DFT results

1. amorphous SiO2 surface with an OH density of 4.1 nm⁻², triethylaluminium adsorbed on a full inhibitor layer of (dimethylamino)trimethylsilane (bound by SiMe3(NMe2) + H* → SiC3H9* + C2H7N; 2.8 per nm²), less one molecule per cell,, supercell area 1.45 nm², p_gas = 10 Pa: transition-state theory on HSE06-D3(BJ)//r2SCAN+rVV10 (remark: not checked against measurements; one patch of a glass that a learned potential made; the slab has a lower form; with estimated vibrations) log10(θ) at adsorption-desorption equilibrium for the intact molecule, 250 °C, reactions ignored -5.3
2. bare Ru(0001) slab, bis(cyclopentadienyl)ruthenium adsorbed on a full inhibitor layer of pyridine (bound by pyridine → pyridine*; 2.5 per nm²), less one molecule per cell,, supercell area 1.57 nm², p_gas = 10 Pa: transition-state theory on r2SCAN+rVV10 (remark: not checked against measurements; with estimated vibrations) log10(θ) at adsorption-desorption equilibrium for the intact molecule, 250 °C, reactions ignored -4.5